Simulation summary

gas-phase reaction Hf(CH3O)(MeCp)2(CH3) + C6H5OH → Hf(OC6H5)(MeCp)2(CH3) + CH3OH, second reactant: a molecular model of a phenolic hydroxyl; surface modeled: an oxidised carbon mask, or a resist
functional: ωB97M-V//ωB97X-D3(BJ)
remark: not checked against measurements
298 K activation enthalpy for the singlet channel measured from the separated-reactant asymptote: -8.7 kJ/mol

gas-phase reaction BiH2(OMe) → BiH3 + HCHO
functional: CCSD(T)//PBE0-D3(BJ)
remark: not checked against measurements
enthalpy of activation, ΔH‡, at T = 298 K for one step: 217.5 kJ/mol

gas-phase reaction SiMe3(NEt2) → SiHMe3 + EtN=CHMe
functional: PBE0-D3(BJ)
remark: not checked against measurements
enthalpy of activation, ΔH‡, at T = 298 K for one step: 326.8 kJ/mol
ΔS‡ (298 K, 1 bar), one step: -12 J/(mol K)

the gas-phase ligand exchange Ga(CH3)3 + SiH3N(CH3)2 → Ga(N(CH3)2)(CH3)2 + SiH3CH3
functional: PW6B95-D3(BJ)//ωB97X-D3(BJ)
remark: not checked against measurements
298 K activation enthalpy for the singlet channel measured from the separated-reactant asymptote: 49.4 kJ/mol

the gas-phase oxidative addition Pt(CH3)2(cod) + CH4 → PtH(CH3)3(cod), cod: 1,5-cyclooctadiene
functional: ωB97M-V//ωB97X-D3(BJ)
remark: this method missed its lab check on activation energies
298 K activation enthalpy for the singlet channel measured from the separated-reactant asymptote: 204.9 kJ/mol

the gas-phase reaction Hf(CH3O)3Cp + Si(NH2)4 → Hf(NHSi(NH2)3)(CH3O)3 + CpH, second reactant: a molecular model of an amino group; surface modeled: silicon nitride
functional: r2SCAN-D4//ωB97X-D3(BJ)
remark: not checked against measurements; another of the model's groups binds in the highest saddle, which may lie too low
298 K activation enthalpy for the singlet channel measured from the separated-reactant asymptote: 36.6 kJ/mol

gas-phase reaction Al(CH3)3 + SiH3NHSiH3 → Al(N(SiH3)2)(CH3)2 + CH4, second reactant: a molecular model of an imide bridge; surface modeled: silicon nitride
functional: PW6B95-D3(BJ)//ωB97X-D3(BJ)
remark: not checked against measurements
298 K activation enthalpy for the singlet channel measured from the separated-reactant asymptote: 7.5 kJ/mol

silylation channel of the gas-phase SiH2Cl2 + Si2H6 reaction leading to SiH3SiH2Cl + SiH3Cl
functional: PW6B95-D3(BJ)//ωB97X-D3(BJ)
remark: not checked against measurements
298 K activation enthalpy for the singlet channel measured from the separated-reactant asymptote: 207.0 kJ/mol